First-principles data

Cd1 Mg2 Pb1 Se6 Zn2 in Cm, #8 | DFT (PBEsol) (remark: doubtful: the cell and its end members may not have kept one structure) | mixing energy relative to PbCd3Zn2Se6 and PbMg3Zn2Se6 in the Cm structure 4.837 meV per atom